DFT results

[DFT (PBEsol)] SnSiSe4 [C2, no. 5], +0.5% biaxial strain in the (001) plane: lattice parameter a = 5.815 Å, lattice parameter b = 11.81 Å, c lattice constant = 10.80 Å, calculated density = 4.159 g/cm³, mean NN distance = 2.355 Å, shortest Si–neighbor distance in the first coordination shell = 2.269 Å